α-quartz germanium dioxide in P3121, vacancy–H defect pair (Va(Ge)–H(i)), charge -1, atom: O with 1 Ge at 1.68 Å, 1.6 Å from the defect / HSE06 ΔSCF on r²SCAN geometries (remark: such values missed their lab check) / O 1s BE shift vs. pristine crystal: -3.36 eV
Al3Nb in I4/mmm, Ru on Nb's site, D022 structure / DFT (r2SCAN) / relaxation volume V_rel calculated with a supercell of 256 lattice sites: -5.7 Å3 / nearest defect atom–Al distance: 2.60 Å / Δr(Ru), displacement of the defect atom from the site centre: 0.10 Å / Q_Bader(Ru), defect atom: -2.56 e
bcc Mo(110) / 7.1 O atoms per nm² / bcc W(110) junction, listed from the bottom up, strained by up to 0.3%, close-packed rows parallel / r²SCAN + Landauer transport (remark: this method missed its lab check on sharp joins of pure metals; an idealized interface) / resistance–area product (RA): 1.19 fΩ m² / mean reflection coefficient for electrons arriving from the bottom Mo layer: 61.4 % / average reflection probability R for electrons incident from the upper W side: 44.7 % / areal Landauer conductance: 0.4459 ×10¹⁵ S/m²
ruthenium monosilicide (RuSi) in Pm-3m, substitutional Cl impurity at the Si site / DFT (PBEsol) (remark: not checked against measurements) / ΔEf relative to the most stable Cl site (Ru-rich limit set by E_f = 0 for a native defect): 0.00 eV / ΔEf relative to the most stable Cl site (Si-rich limit set by E_f = 0 for a native defect): 1.16 eV / defect formation energy relative to the lowest-energy Cl site, with chemical potentials halfway between their extremes: 0.00 eV
SiCl2OCH3* → SiClOCH3* + Cl* on the Si-terminated NbSi2(10-12) surface / harmonic transition-state theory on r²SCAN+rVV10//rev-vdW-DF2 (remark: the same calculation in rev-vdW-DF2 missed its lab check on barriers; the surface itself rearranges) / log10 of the forward rate constant in s⁻¹ at 200 °C: 6.3 / log10 of the forward rate constant in s⁻¹ at 300 °C: 7.3 / log10 of the forward rate constant in s⁻¹ at 400 °C: 7.9 / base-10 logarithm of the per-site reverse rate constant in s⁻¹ at 300 °C and unit coverages: 6.4
fluorine-passivated Si(100)-2×1 surface with one fluorine atom on each dimer atom, etch step F2(g) → F (on a further Si and a further Si) + F (on the site's neighbour Si), with the surface's Si-Si parted (the first reaction of F2 near the Si-Si back bond of (*Si)2(*SiF)SiF; biaxially strained by +2%), 1.23 nm² cell / r²SCAN+rVV10 (remark: this method missed its lab check on barriers; another bond may react more easily; no saddle was found) / energy barrier measured from the path's initial state: 0.00 eV
t-ZrO2:La (P42/nmc) with 6.25% La on the cation sublattice and 1.56% charge-compensating V_O on the O sublattice, clamped to the polar phase's (001) plane at -3% biaxial strain, in its own lowest orientation, one quasi-random Zr30La2O63 cell / r²SCAN+rVV10 / volumetric mass density: 6.231 g/cm^3 / effective polar phonon frequency: 221 cm⁻¹
the first intermediate in the aqueous cleavage of the Ti-N bond of Ti(NH2)3-NHTi(NH2)3 (a cluster model of a nitrogen-rich nitride of Ti) by H2O2 (keeping its O-O bond), 3 further explicit waters, etchant at 1 mol/L, a path on which the metal first binds the new group; at this point: with the bond whole and a new group other than water on the metal / B3LYP-D4/C-PCM / length of the Ti–N bond to the leaving group: 2.191 Å
decomposition of surface-bound CH3C(O)O to surface-bound CH3CO and oxygen adatom on Rh(111) / RPBE//rev-vdW-DF2 / activation energy from the adsorbed reactant: 1.43 eV
4H-silicon carbide, substitutional Zr impurity at the C site, 4H polytype, quasi-cubic (k) C site, charge +1, 1 unpaired electron, Zr relaxed off the site, no free-carrier scattering, averaged over directions / HSE06 (partly with r²SCAN force constants) + T-matrix and Boltzmann transport (remark: the same calculation in r2SCAN missed its lab check on dopants that give free carriers; the defect's scattering is probably a little low; leaves out scattering by the defect's spin or reorientation; rough, as it's largely extrapolated to long waves; from a small supercell, whose images affect the defect strongly) / 300 K lattice thermal conductivity at a defect density of 1E21 cm-3: 52.1 W/mK
Mo(110) (clean surface), reaction MoO2Cl2 → MoOCl2* + O* at a full inhibitor layer of pyrrole (bound by pyrrole → C4H4N* + ½ H2; 4.6 per nm²), 1.54 nm² cell / optB88-vdW//r²SCAN+rVV10 (remark: not checked against measurements; includes a rearrangement of the surface; the inhibitors move aside, over an unknown barrier) / final-state energy with products adsorbed, relative to reactants at infinite separation: -1.72 eV
amorphous In-Ga-Zn oxide (In:Ga:Zn = 1:1:4), O atom (bonded to 1 In, 1 Ga and 1 Zn; 3.73 Å from the defect) at an O vacancy (charge 0; the missing O was bonded to 1 In, 1 Ga and 1 Zn; nearest metals In at 1.9 Å, Zn at 2.0 Å, Ga at 2.0 Å, Zn at 3.2 Å and Zn at 3.3 Å) / DFT (r2SCAN) (remark: not checked against measurements; a learned potential made the glass; it may ionize in a larger cell; with the core hole its sign may differ) / initial-state ΔBE(O 1s) vs. the O mean in the defect-free film: 0.30 eV / O 1s binding energy shift in the initial-state approximation, relative to the same atom without the defect: 0.05 eV
SiO2 (amorphous, 4.1 surface OH per nm²), surface Si atom (bonded to 3 O, and to Si of the adsorbate; 3.4 Å below the adsorbate-free surface's top heavy atom) beside reacted SiH2 (inserted into a surface Si-O bond), coverage 0.69 per nm² / r²SCAN+rVV10 (remark: one small patch, and a learned potential made the glass; the surface is metastable, as it has a lower form; other products may be lower) / shortest Si-O bond distance: 1.62 Å / length of the longest silicon–oxygen bond: 1.64 Å / surface–adsorbate Si–Si bond distance: 2.36 Å
(-111) face of bare monoclinic HfO2, ordered monolayer of the phosphonic acid C11H26NO3P (R-PO(OH)2 → RPO3H* + H*, R = 11-aminoundecyl, H* on a surface anion), 2.29 molecules per nm², 1 per cell / BEEF-vdW on rev-vdW-DF2 geometries (remark: this kind of calculation missed its lab check; such changes were mostly too negative; protons moved, so the layer isn't quite the equation's product) / work function change upon coating (vacuum level shift, no band bending): -1.79 eV
SiH3/Cu(111), clean surface, coverage 1.14 per nm², intact / vdW-DF2 (remark: the same calculation in r2SCAN+rVV10 missed its lab check) / E_slab+ads − E_slab − E_ads,free: -1.58 eV
trigonal tellurium, substitutional F dopant / r²SCAN+rVV10 / number of unpaired electrons per defect of charge +1: 0.0 / number of unpaired electrons per defect of charge 0: 1 / number of unpaired electrons per defect of charge -1: 0.0 / local magnetic moment on the F atom in charge state 0, within its PAW sphere: 0.01 μ_B